Crystal & Space group & Case & Theory & Remark & Birefringence Δn (n$_e$ − n$_o$) & experiment \\
\hline
hawleyite (cadmium sulphide) & - & 1 GPa & GGA-PBEsol & - & 0.000 & CdS (P63mc) at ambient pressure: size of the birefringence = 0.014 (single crystal, at 550 nm) \\
titania (TiO$_2$) & I-42d, tetragonal & using the SnO$_2$ cell parameters & GGA-PBEsol & doubtful & -0.047 & unstrained TiO2 (rutile, P42/mnm): size of the birefringence = 0.287 (visible) \\
tetragonal BaTiO3 & P4mm & - & GGA-PBEsol & doubtful & -0.158 & size of the birefringence = 0.064 (single crystal, at 600 nm) \\
Sc$_2$InN$_3$ & P-3m1, trigonal & - & GGA-PBEsol & doubtful & -0.054 & - \\